Relaxed structures from a DFT study of Hf on Si's site near the interface of Hf0.5Zr0.5O2/SiO2 on Si(001)

They can include metastable forms and reference structures, such as a clean host or a free molecule. Learned potentials proposed many of the starting structures, and made any amorphous part.

A periodic cell (H4Hf18O130Si121Zr16, charge -1, net moment 1 μB), relaxed in r2SCAN:
289
Lattice="10.8885 0 0 0 10.8885 0 1.0861 -0.355 38.0228" pbc="T T T"
O 2.873 2.741 0.119
O 8.345 8.115 0.182
Si 4.046 3.874 0.285
Si 9.478 9.283 0.266
Si 1.613 1.746 0.423
Si 2.029 7.07 0.385
Si 4.136 9.398 0.43
Si 7.225 6.983 0.514
Si 7.529 1.816 0.582
Si 9.209 3.592 0.616
Si 0.272 8.175 1.548
Si 2.86 0.07 1.618
Si 8.514 0.038 1.721
Si 5.699 2.811 1.658
Si 3.056 5.483 1.726
Si 8.343 5.403 1.809
Si 5.668 8.215 1.761
Si 0.135 2.784 1.864
Si 4.306 1.401 2.986
Si 9.823 6.816 3.01
Si 1.567 9.553 3.009
Si 1.598 4.176 3.086
Si 4.378 6.82 3.142
Si 7.074 9.592 3.066
Si 9.821 1.31 3.205
Si 6.96 4.125 3.172
Si 5.673 0.055 4.394
Si 8.39 2.729 4.443
Si 2.973 2.763 4.391
Si 2.955 8.214 4.391
Si 8.452 8.19 4.385
Si 0.304 -0.027 4.503
Si 0.259 5.517 4.453
Si 5.688 5.494 4.547
Si 1.656 1.394 5.805
Si 7.032 1.389 5.796
Si 4.302 4.104 5.819
Si 9.778 4.112 5.784
Si 1.621 6.872 5.795
Si 7.107 6.86 5.822
Si 9.791 9.522 5.812
Si 4.332 9.565 5.773
Si 8.422 0.029 7.12
Si 0.266 2.757 7.139
Si 2.969 5.504 7.143
Si 5.716 8.221 7.146
Si 3.007 0.042 7.17
Si 5.696 2.758 7.15
Si 8.449 5.475 7.173
Si 0.268 8.187 7.176
Si 4.374 1.405 8.534
Si 9.774 1.393 8.494
Si 1.62 4.146 8.497
Si 7.064 4.107 8.517
Si 4.356 6.84 8.51
Si 9.808 6.834 8.546
Si 1.636 9.553 8.522
Si 7.092 9.576 8.508
Si 11.122 0.013 9.839
Si 3.017 2.819 9.833
Si 5.768 0.058 9.869
Si 8.417 2.742 9.877
Si 5.72 5.479 9.872
Si 11.164 5.472 9.891
Si 3.023 8.209 9.879
Si 8.439 8.212 9.876
Si 1.627 1.423 11.08
Si 9.761 4.123 11.224
Si 1.652 6.84 11.236
Si 7.079 6.847 11.229
Si 4.446 9.569 11.209
Si 7.094 1.384 11.308
Si 4.388 4.129 11.276
Si 9.773 9.568 11.277
Si 3.061 0.142 12.381
Si 11.138 2.693 12.457
Si 3.041 5.528 12.613
Si 8.429 5.513 12.601
Si 5.788 8.217 12.633
Si 11.177 8.204 12.587
Si 8.406 -0.012 12.715
Si 5.748 2.767 12.67
Si 1.763 9.651 13.698
Si 1.621 4.055 13.755
Si 4.349 1.353 13.95
Si 9.847 1.367 13.952
Si 7.098 4.161 14.037
Si 4.357 6.941 14.018
Si 9.822 6.859 13.992
Si 7.107 9.498 14.197
Si 0.635 0.199 15.122
Si 2.693 2.524 15.132
Si 11.033 5.21 15.103
Si 3.387 8.798 15.141
Si 8.801 3.022 15.226
Si 5.18 10.428 15.225
Si 5.934 5.801 15.315
Si 8.337 7.862 15.566
O 1.637 1.382 15.662
O 9.934 4.119 15.716
O 7.136 6.788 15.831
H 0.94 5.819 16.195
O 3.123 3.314 16.492
O 11.237 10.172 16.468
H 5.412 -0.049 16.641
O 8.227 2.318 16.591
O 2.599 8.635 16.604
O 5.156 5.419 16.703
O 8.976 8.065 17.102
Si 1.381 9.338 17.415
O 10.148 5.883 18.035
Si 7.978 2.85 18.096
Si 2.728 3.407 18.055
O 6.703 3.838 18.056
O 1.225 4.038 18.24
Si 5.423 4.819 18.168
O 0.519 8.193 18.159
Si 9.968 7.473 18.253
O 2.026 10.296 18.538
O 9.407 3.448 18.63
O 2.75 1.932 18.693
O 3.993 4.229 18.697
Si 10.644 4.52 18.773
O 7.472 1.645 19.021
O 5.918 5.922 19.259
Si 2.044 0.72 19.47
O 11.398 1.183 19.803
O 9.475 7.689 19.827
O 6.575 10.167 19.829
Si 7.466 0.588 20.224
O 10.79 4.857 20.346
O 9.047 0.21 20.43
O 2.79 0.37 20.844
Si 6.494 5.677 20.755
O 7.844 4.805 20.899
Si 10.335 0.987 20.979
O 6.71 7.213 21.349
O 4.016 8.137 21.259
Hf 5.729 9.139 21.257
Si 9.962 7.676 21.369
O 2.82 5.486 21.523
O 6.889 1.155 21.616
O 3.613 2.885 21.574
O 5.371 4.9 21.614
O 0.683 7.844 21.563
O 9.989 2.384 21.79
Zr 9.593 4.433 21.843
Si 3.904 4.395 22.001
Hf 2.543 7.317 22.158
O 10.953 0.219 22.276
O 9.353 6.468 22.335
O 9.452 8.842 22.38
Hf 3.312 1.196 22.552
O 4.759 10.446 22.595
O 7.048 9.452 22.748
O 11.364 4.855 23.194
O 2.29 9.336 23.211
Zr 7.523 7.495 23.314
O 1.67 2.089 23.375
Zr 11.18 9.358 23.405
Hf 6.614 0.569 23.525
O 5.014 1.883 23.672
O 3.773 4.468 23.687
Hf 10.419 1.688 23.842
O 8.397 1.658 23.938
O 6.819 5.391 23.937
O 9.104 4.225 23.966
O 3.226 7.101 24.103
O 5.643 7.7 24.089
Zr 4.165 9.217 24.265
Hf 1.833 3.916 24.353
O 11.399 7.668 24.584
O 10.66 -0.111 24.799
Zr 10.232 5.896 24.758
Zr 7.46 3.503 24.943
Hf 5.047 5.874 24.882
O 8.689 7.486 24.916
O 3.398 0.255 25.018
O 5.921 10.132 25.046
O 11.067 2.921 25.311
O 6.627 1.575 25.589
Zr 4.522 2.112 25.674
O 1.185 5.403 25.653
O 5.536 3.976 25.752
O 2.704 2.958 25.985
Hf 2.069 7.239 26.023
O 3.58 8.716 26.171
O 6.541 6.343 26.42
O 3.704 5.938 26.465
O 8.551 9.75 26.525
O 9.631 5.942 26.663
Zr 6.722 -0.239 26.831
O 7.894 3.715 26.88
Hf 8.192 7.571 26.908
O 1.109 9.08 26.865
Hf 10.421 10.466 26.891
O 1.356 0.759 27.02
Zr 2.922 10.465 26.972
O 9.847 1.482 27.147
O 4.668 0.791 27.334
Hf 0.871 2.693 27.259
O 6.504 8.78 27.679
Zr 6.423 4.92 27.859
O 1.867 6.875 28.09
O 9.861 7.875 28.135
O 7.205 1.119 28.285
O 10.311 3.914 28.267
Hf 8.773 2.526 28.444
O 4.848 3.624 28.376
O 2.175 3.743 28.409
Zr 3.302 5.454 28.512
O 7.924 6.137 28.627
Hf 9.862 5.833 28.846
O 5.122 6.382 28.909
O 2.648 9.685 28.95
O 10.5 10.31 28.938
Zr 11.636 8.48 29.039
Zr 5.527 1.889 29.241
O 11.723 1.863 29.451
O 7.206 3.482 29.459
Hf 5.699 8.296 29.471
O 5.312 10.431 29.695
O 3.653 1.484 29.927
O 11.028 6.895 30.193
O 9.175 1.884 30.336
Hf 2.289 2.949 30.299
O 2.883 5.057 30.439
O 7.303 8.174 30.477
Hf 3.521 10.335 30.579
Zr 10.804 0.485 30.669
O 9.475 4.676 30.814
O 4.331 8.453 30.973
O 11.71 9.351 30.965
O 5.754 2.527 31.304
Zr 7.837 3.253 31.474
O 1.911 0.857 31.683
O 0.978 3.689 31.722
Si 10.506 4.506 32.041
Si 7.651 8.412 32.033
O 3.419 3.341 32.181
O 7.027 4.967 32.17
Hf 11.11 7.859 32.233
O 2.339 7.209 32.339
O 9.118 7.861 32.286
O 9.816 0.142 32.397
O 7.411 9.967 32.384
Si 4.773 2.591 32.608
Zr 2.456 5.176 32.551
O 7.71 1.715 32.715
O 11.158 5.814 32.716
O 3.152 9.833 32.769
O 6.451 7.617 32.882
Si 8.331 0.264 33.024
O 4.232 1.098 32.978
Hf 4.006 7.955 33.04
Si 2.71 0.475 33.074
O 4.688 5.955 33.054
O 9.707 3.592 33.152
Si 6.334 5.959 33.208
O 5.402 3.316 33.927
O 11.157 8.72 34.013
O 1.9 0.786 34.401
O 2.394 5.225 34.514
O 8.184 0.077 34.642
O 7.154 5.847 34.614
Si 9.947 3.444 34.813
O 3.362 7.646 34.897
O 11.474 2.885 35.146
O 8.752 2.514 35.336
O 9.226 7.478 35.328
O 3.452 2.567 35.405
O 9.606 4.92 35.365
Si 1.929 1.964 35.532
Si 5.08 2.821 35.469
Si 2.407 6.48 35.542
Si 10.722 8.153 35.456
O 6.16 1.591 35.63
Si 8.459 6.07 35.576
Si 7.77 1.257 35.67
O 11.783 6.989 35.824
O 5.423 3.845 36.69
O 10.797 9.249 36.679
O 1.863 1.283 36.999
O 2.863 5.927 36.997
O 7.861 6.01 37.082
O 8.146 0.805 37.162
H 5.874 9.611 37.24
H 10.773 3.661 37.305
O 4.147 7.904 37.958

A periodic cell (H4Hf18O130Si121Zr16, charge -1, net moment 1 μB), relaxed in r2SCAN:
289
Lattice="10.8885 0 0 0 10.8885 0 1.0861 -0.355 38.0228" pbc="T T T"
O 2.87 2.7 0.162
O 8.335 8.084 0.219
Si 4.041 3.836 0.29
Si 9.474 9.245 0.26
Si 1.601 1.707 0.417
Si 2.02 7.023 0.363
Si 4.127 9.361 0.418
Si 7.217 6.941 0.502
Si 7.524 1.775 0.56
Si 9.201 3.552 0.602
Si 0.262 8.124 1.535
Si 2.845 0.024 1.61
Si 8.5 -0.003 1.71
Si 5.692 2.76 1.651
Si 3.04 5.441 1.72
Si 5.652 8.168 1.748
Si 8.33 5.355 1.801
Si 0.117 2.738 1.858
Si 4.294 1.349 2.972
Si 9.811 6.766 2.994
Si 1.553 9.499 2.997
Si 7.058 9.545 3.047
Si 1.581 4.129 3.072
Si 4.361 6.774 3.129
Si 9.802 1.264 3.195
Si 6.95 4.072 3.163
Si 5.653 -0.002 4.383
Si 2.953 2.708 4.375
Si 8.372 2.673 4.445
Si 0.238 5.46 4.442
Si 8.43 8.136 4.367
Si 2.935 8.159 4.389
Si 5.668 5.437 4.535
Si 0.281 10.805 4.491
Si 1.634 1.338 5.788
Si 7.007 1.327 5.787
Si 4.277 4.047 5.804
Si 9.761 4.057 5.778
Si 1.596 6.811 5.786
Si 7.086 6.804 5.804
Si 4.313 9.51 5.765
Si 9.763 9.463 5.797
Si 8.39 -0.041 7.119
Si 0.244 2.693 7.135
Si 5.664 2.696 7.142
Si 2.938 5.436 7.14
Si 5.692 8.158 7.141
Si 2.98 -0.015 7.161
Si 8.421 5.415 7.165
Si 0.234 8.123 7.166
Si 4.345 1.344 8.528
Si 9.749 1.321 8.48
Si 7.032 4.045 8.502
Si 1.593 4.076 8.5
Si 4.329 6.77 8.495
Si 9.776 6.768 8.542
Si 1.604 9.489 8.5
Si 7.061 9.507 8.514
Si 11.091 -0.063 9.832
Si 2.99 2.748 9.848
Si 5.726 -0.009 9.873
Si 8.381 2.668 9.857
Si 5.684 5.408 9.869
Si 11.127 5.401 9.894
Si 2.986 8.14 9.859
Si 8.401 8.131 9.89
Si 1.597 1.336 11.078
Si 9.715 4.039 11.21
Si 1.623 6.776 11.222
Si 7.029 6.765 11.242
Si 4.391 9.496 11.2
Si 7.061 1.323 11.295
Si 4.359 4.068 11.286
Si 9.748 9.49 11.273
Si 3.003 0.041 12.407
Si 11.098 2.608 12.441
Si 8.369 5.4 12.608
Si 3.005 5.478 12.616
Si 5.721 8.146 12.635
Si 11.152 8.123 12.588
Si 8.369 -0.082 12.693
Si 5.722 2.696 12.678
Si 1.576 3.988 13.713
Si 1.714 9.557 13.755
Si 4.321 1.268 13.932
Si 9.821 1.271 13.932
Si 9.781 6.756 13.942
Si 7.049 4.065 14.093
Si 4.295 6.892 14.054
Si 7.057 9.438 14.156
Si 2.663 2.462 15.076
Si 10.99 5.12 15.083
Si 0.59 0.126 15.166
Si 8.779 2.885 15.24
Si 3.344 8.761 15.234
Si 5.16 10.372 15.24
Si 5.879 5.749 15.339
Si 8.301 7.804 15.465
O 1.598 1.336 15.597
O 9.908 4.009 15.683
O 7.111 6.733 15.767
H 0.932 5.747 16.133
O 3.089 3.249 16.423
H 5.43 -0.078 16.638
O 8.295 2.083 16.584
O 11.236 10.199 16.566
O 5.095 5.476 16.741
O 2.592 8.701 16.713
O 8.992 8.066 16.933
O 6.575 3.623 17.638
Si 1.344 9.351 17.554
O 10.113 5.853 17.868
Si 7.887 2.741 18.019
Si 2.644 3.316 17.985
O 1.128 3.94 18.093
Si 5.382 4.627 18.088
Si 9.896 7.434 18.145
O 11.34 8.155 18.162
O 9.253 3.482 18.524
O 2.68 1.853 18.639
O 3.935 4.099 18.605
Si 10.556 4.479 18.63
O 1.926 10.255 18.749
O 7.315 1.728 19.11
O 6.057 5.458 19.295
Si 2.013 0.749 19.613
O 9.185 7.622 19.594
O 11.393 1.3 19.91
O 6.569 10.291 20.111
O 10.734 4.82 20.185
Si 7.427 0.736 20.394
O 9.028 0.448 20.483
Si 6.267 5.188 20.879
O 2.803 0.552 20.984
O 3.131 5.442 21.013
Hf 5.875 8.686 21.023
Si 10.334 1.127 21.103
Si 9.262 7.973 21.181
O 7.792 4.9 21.325
O 5.29 3.979 21.384
O 5.864 6.583 21.604
O 10.203 9.157 21.574
O 7.738 8.268 21.737
O 6.999 1.401 21.787
O 10.008 2.532 21.927
Si 3.793 4.281 21.908
Zr 9.787 4.584 21.861
O 4.153 8.556 21.98
O 2.824 3.05 22.209
O 9.539 6.697 22.196
O 1.34 7.74 22.16
Hf 3.03 6.968 22.288
O 10.967 0.396 22.403
O 4.912 -0.077 22.79
Hf 3.159 1.039 22.902
O 11.367 4.882 23.136
Zr 7.549 6.643 23.233
Zr 11.467 9.308 23.17
O 3.669 5.03 23.448
O 2.43 10.026 23.489
Hf 6.374 1.047 23.643
O 6.423 5.065 23.837
O 1.542 1.885 23.883
O 4.812 2.295 23.859
O 8.864 4.904 23.938
Hf 10.392 1.65 24.011
O 8.365 2.084 24.088
O 5.887 7.653 24.106
Zr 4.45 9.29 24.135
Hf 1.887 3.87 24.189
O 3.345 7.361 24.279
O 10.54 -0.17 24.802
Zr 10.414 6.08 24.767
O 8.64 7.448 24.787
O 11.406 7.913 24.75
O 6.282 10.211 24.846
Zr 7.495 3.697 25.043
Hf 5.012 6.026 24.994
O 3.696 0.491 25.232
O 10.955 3.254 25.295
O 1.404 5.581 25.471
O 6.544 1.726 25.695
O 2.697 3.188 25.949
O 5.558 4.149 25.922
Zr 4.54 2.324 26.037
Hf 2.147 7.425 26.034
O 3.727 8.876 26.146
O 6.648 6.329 26.378
O 3.755 6.076 26.585
O 8.608 9.758 26.582
O 9.746 6.038 26.65
Zr 6.787 -0.225 26.773
Hf 8.258 7.608 26.796
Hf 10.491 10.52 26.828
O 1.424 0.89 26.936
O 1.217 9.196 26.942
O 7.952 3.781 26.98
Zr 2.997 10.532 26.985
O 9.906 1.559 27.071
Hf 0.881 2.819 27.156
O 4.774 0.749 27.504
O 6.49 8.812 27.637
Zr 6.419 4.919 27.89
O 1.852 6.947 28.119
O 9.895 7.933 28.136
O 4.93 3.386 28.227
O 7.336 1.079 28.272
O 10.358 3.967 28.277
O 2.22 3.79 28.403
Hf 8.839 2.54 28.452
Zr 3.241 5.553 28.53
O 7.95 6.171 28.597
Hf 9.878 5.898 28.823
O 5.148 6.35 28.941
O 10.541 10.387 28.936
O 2.708 9.726 28.993
Zr 11.634 8.559 29.055
Zr 5.634 1.775 29.288
Hf 5.752 8.294 29.45
O 0.867 1.898 29.473
O 7.225 3.453 29.482
O 5.413 10.437 29.806
O 3.71 1.48 29.975
O 11.027 6.94 30.213
Hf 2.341 2.946 30.278
O 9.207 1.91 30.365
O 2.947 5.06 30.463
O 7.34 8.16 30.48
Hf 3.584 10.345 30.609
Zr 10.839 0.519 30.672
O 9.485 4.688 30.826
O 4.375 8.428 30.966
O 11.706 9.377 30.991
O 5.785 2.532 31.342
Zr 7.864 3.257 31.479
O 1.948 0.853 31.707
O 1.01 3.704 31.701
Si 10.532 4.507 32.029
Si 7.669 8.415 32.036
O 3.429 3.331 32.21
O 7.057 4.975 32.178
Hf 11.117 7.857 32.215
O 2.352 7.209 32.337
O 9.129 7.864 32.326
O 9.845 0.151 32.412
O 7.431 9.974 32.374
Zr 2.467 5.17 32.534
Si 4.79 2.593 32.625
O 7.737 1.723 32.744
O 11.176 5.81 32.724
O 3.199 9.829 32.788
O 6.467 7.623 32.89
Si 8.358 0.265 33.015
O 4.26 1.104 33.032
Hf 4.03 7.943 33.016
Si 2.741 0.468 33.088
O 4.71 5.948 33.06
O 9.751 3.579 33.154
Si 6.353 5.965 33.203
O 5.412 3.325 33.951
O 11.185 8.704 34.023
O 1.922 0.762 34.419
O 2.406 5.201 34.512
O 8.198 0.056 34.639
O 7.168 5.844 34.619
Si 9.969 3.427 34.803
O 3.389 7.627 34.9
O 11.492 2.869 35.168
O 3.466 2.548 35.448
O 8.78 2.497 35.352
O 9.624 4.897 35.375
O 9.25 7.457 35.355
Si 10.749 8.129 35.449
Si 1.942 1.946 35.532
Si 5.091 2.807 35.471
Si 2.431 6.461 35.521
Si 7.786 1.242 35.65
O 6.178 1.585 35.645
Si 8.478 6.049 35.564
O 11.813 6.979 35.852
O 5.426 3.818 36.716
O 10.799 9.222 36.692
O 1.859 1.258 37.006
O 2.879 5.883 36.984
O 8.151 0.771 37.149
O 7.871 5.974 37.076
H 5.868 9.577 37.234
H 10.782 3.631 37.303
O 4.134 7.868 37.968

A periodic cell (H4Hf18O130Si121Zr16, charge -1, net moment 1 μB), relaxed in r2SCAN:
289
Lattice="10.8885 0 0 0 10.8885 0 1.0861 -0.355 38.0228" pbc="T T T"
O 2.863 2.707 0.164
O 8.331 8.092 0.208
Si 9.471 9.252 0.242
Si 4.038 3.838 0.287
Si 1.597 1.711 0.422
Si 2.017 7.031 0.355
Si 4.123 9.368 0.41
Si 7.213 6.949 0.498
Si 7.523 1.783 0.555
Si 9.201 3.564 0.597
Si 0.261 8.137 1.525
Si 2.846 0.033 1.608
Si 5.693 2.77 1.648
Si 8.504 0.007 1.702
Si 3.041 5.452 1.714
Si 5.652 8.181 1.743
Si 8.33 5.367 1.797
Si 0.116 2.752 1.858
Si 4.295 1.361 2.97
Si 9.811 6.781 2.989
Si 1.552 9.511 2.992
Si 7.059 9.56 3.041
Si 1.582 4.144 3.069
Si 4.361 6.787 3.124
Si 9.802 1.277 3.191
Si 6.95 4.086 3.158
Si 5.657 0.014 4.38
Si 2.956 2.725 4.372
Si 8.373 2.69 4.442
Si 0.241 5.479 4.438
Si 2.937 8.175 4.384
Si 8.433 8.154 4.363
Si 5.67 5.455 4.531
Si 0.284 10.822 4.487
Si 7.009 1.347 5.785
Si 1.636 1.357 5.785
Si 4.28 4.066 5.802
Si 9.763 4.077 5.773
Si 1.599 6.831 5.783
Si 7.089 6.824 5.801
Si 4.315 9.528 5.76
Si 9.767 9.483 5.794
Si 8.397 -0.016 7.115
Si 0.248 2.716 7.132
Si 5.669 2.718 7.141
Si 2.944 5.46 7.138
Si 5.697 8.18 7.137
Si 2.985 0.006 7.158
Si 8.426 5.438 7.163
Si 0.24 8.147 7.164
Si 9.752 1.349 8.48
Si 4.348 1.366 8.527
Si 1.597 4.103 8.496
Si 7.037 4.069 8.501
Si 4.336 6.795 8.495
Si 9.782 6.794 8.54
Si 1.609 9.514 8.5
Si 7.067 9.533 8.508
Si 11.097 -0.034 9.831
Si 2.994 2.776 9.842
Si 5.739 0.019 9.871
Si 8.387 2.699 9.861
Si 5.694 5.434 9.87
Si 11.133 5.43 9.894
Si 2.996 8.169 9.86
Si 8.409 8.162 9.885
Si 1.598 1.372 11.076
Si 9.719 4.075 11.216
Si 1.632 6.805 11.219
Si 7.043 6.795 11.239
Si 4.408 9.525 11.199
Si 7.067 1.354 11.301
Si 4.366 4.089 11.281
Si 9.749 9.525 11.271
Si 3.025 0.088 12.389
Si 11.096 2.641 12.446
Si 8.381 5.444 12.62
Si 3.013 5.497 12.608
Si 5.741 8.172 12.636
Si 11.16 8.162 12.576
Si 8.375 -0.047 12.704
Si 5.728 2.728 12.687
Si 1.582 4.015 13.713
Si 1.726 9.608 13.715
Si 4.324 1.301 13.943
Si 9.816 1.319 13.951
Si 9.805 6.804 13.951
Si 4.315 6.901 14.037
Si 7.049 4.11 14.099
Si 7.069 9.468 14.17
Si 0.609 0.171 15.14
Si 2.67 2.505 15.093
Si 11.01 5.162 15.086
Si 3.336 8.753 15.176
Si 5.147 10.381 15.236
Si 8.775 2.949 15.26
Si 5.893 5.793 15.37
Si 8.334 7.845 15.491
O 1.611 1.372 15.624
O 9.915 4.065 15.685
O 7.141 6.771 15.749
H 0.958 5.77 16.141
O 3.103 3.339 16.413
O 11.228 10.181 16.495
H 5.402 -0.081 16.642
O 8.259 2.212 16.627
O 2.535 8.598 16.619
O 5.145 5.58 16.801
O 9.005 8.074 16.972
Si 1.348 9.333 17.47
O 6.71 3.87 17.824
O 10.203 5.903 17.916
Si 2.733 3.384 17.996
Si 7.966 2.883 18.085
O 1.221 3.985 18.189
Si 5.432 4.805 18.195
Si 9.907 7.473 18.208
O 11.33 8.241 18.216
O 2.053 10.297 18.54
O 2.858 1.887 18.573
O 9.389 3.516 18.555
O 3.995 4.183 18.623
Si 10.653 4.55 18.702
O 7.414 1.868 19.185
Si 2.258 0.707 19.48
O 5.936 5.68 19.452
O 9.196 7.627 19.647
O 6.624 10.387 19.879
O 0.826 1.251 19.996
O 9.238 0.47 20.292
Si 7.617 0.714 20.306
O 10.755 4.888 20.262
O 4.089 8.25 20.353
O 3.312 0.239 20.645
Hf 4.934 9.892 20.8
Si 6.133 5.267 21.014
Si 10.507 1.118 21.052
O 3.064 5.277 21.221
Si 9.107 7.966 21.243
O 5.327 3.905 21.378
O 7.709 5.109 21.407
O 7.574 8.146 21.735
O 10.037 9.162 21.689
O 7.207 1.159 21.792
O 3.115 2.617 21.772
Hf 3.378 7.127 21.829
O 1.578 7.871 21.843
O 10.077 2.508 21.852
Zr 9.741 4.602 21.897
Si 3.804 4.039 21.95
O 5.512 6.423 21.972
O 11.129 0.369 22.35
O 9.556 6.709 22.273
O 5.057 10.64 22.675
Zr 0.702 9.188 22.963
Hf 3.238 1.046 23.054
O 11.295 4.816 23.216
Zr 7.447 6.691 23.184
O 2.594 9.973 23.292
O 3.653 4.497 23.6
Hf 6.563 0.955 23.669
O 1.627 2.035 23.773
O 4.928 2.095 23.831
Hf 10.466 1.652 23.947
O 6.441 4.968 23.869
O 8.848 4.86 23.954
O 3.38 7.205 24.047
O 8.409 2.055 24.062
Zr 4.515 9.157 24.182
O 5.896 7.612 24.271
Hf 1.808 3.972 24.433
O 11.486 7.867 24.572
Zr 10.301 6.141 24.716
O 10.578 -0.109 24.795
O 8.607 7.457 24.788
O 6.311 10.184 24.843
Hf 4.947 5.882 24.873
Zr 7.514 3.675 25.065
O 3.619 0.469 25.172
O 10.942 3.086 25.392
O 1.241 5.561 25.598
O 6.602 1.67 25.715
O 5.54 4.062 25.922
Hf 2.143 7.378 25.93
Zr 4.555 2.27 26.043
O 2.679 3.078 26.07
O 3.673 8.794 26.081
O 6.62 6.231 26.374
O 3.695 5.98 26.483
O 9.654 6.008 26.621
O 8.581 9.718 26.573
Hf 8.185 7.552 26.781
Hf 10.464 10.467 26.784
Zr 6.788 10.637 26.802
O 1.18 9.121 26.864
O 1.405 0.796 26.965
O 7.921 3.739 27.021
Zr 2.962 10.466 26.957
O 9.877 1.473 27.184
Hf 0.847 2.711 27.271
O 4.747 0.678 27.463
O 6.435 8.776 27.623
Zr 6.381 4.877 27.886
O 1.867 6.95 28.058
O 9.862 7.888 28.113
O 4.904 3.306 28.217
O 7.297 1.022 28.323
O 10.314 3.93 28.298
O 2.169 3.789 28.438
Hf 8.793 2.508 28.478
Zr 3.2 5.542 28.497
O 7.899 6.132 28.616
Hf 9.828 5.865 28.805
O 5.093 6.332 28.899
O 2.695 9.675 28.932
O 10.544 10.329 28.926
Zr 11.612 8.508 29.012
Zr 5.597 1.726 29.315
Hf 5.702 8.269 29.442
O 0.872 1.861 29.455
O 7.177 3.403 29.515
O 5.35 10.397 29.804
O 3.67 1.437 29.978
O 11.014 6.902 30.182
Hf 2.334 2.937 30.29
O 9.21 1.883 30.382
O 2.949 5.051 30.452
O 7.295 8.151 30.466
Hf 3.505 10.296 30.59
Zr 10.822 0.476 30.651
O 9.451 4.665 30.832
O 4.322 8.393 30.955
O 11.758 9.339 30.958
O 5.762 2.475 31.363
Zr 7.843 3.228 31.491
O 1.916 0.83 31.714
O 0.992 3.692 31.687
Si 10.511 4.491 32.023
Si 7.647 8.393 32.019
O 3.415 3.316 32.207
O 7.028 4.942 32.185
Hf 11.108 7.84 32.189
O 2.334 7.193 32.341
O 9.115 7.848 32.282
O 9.828 0.079 32.385
O 7.404 9.945 32.384
Zr 2.454 5.161 32.524
Si 4.765 2.566 32.639
O 7.744 1.69 32.75
O 11.159 5.798 32.708
O 3.177 9.809 32.785
O 6.452 7.595 32.877
Si 8.352 0.226 33.014
Hf 4.015 7.927 33.014
Si 2.714 0.446 33.094
O 4.225 1.09 33.065
O 4.689 5.931 33.063
O 9.745 3.564 33.158
Si 6.332 5.941 33.205
O 5.396 3.308 33.954
O 11.167 8.682 33.999
O 1.897 0.743 34.427
O 2.388 5.19 34.504
O 8.203 0.034 34.642
O 7.151 5.83 34.619
Si 9.961 3.416 34.805
O 3.372 7.618 34.895
O 11.482 2.858 35.174
O 9.233 7.447 35.341
O 8.772 2.483 35.35
O 9.608 4.886 35.376
Si 10.733 8.118 35.432
Si 1.93 1.93 35.536
O 3.455 2.529 35.454
Si 5.082 2.788 35.474
Si 2.413 6.45 35.514
Si 7.782 1.225 35.646
O 6.172 1.566 35.641
Si 8.463 6.039 35.561
O 11.796 6.968 35.842
O 5.422 3.806 36.71
O 10.789 9.217 36.67
O 1.85 1.249 37.014
O 2.867 5.885 36.98
O 8.146 0.766 37.149
O 7.861 5.976 37.076
H 5.864 9.586 37.227
H 10.785 3.645 37.301
O 4.133 7.874 37.958
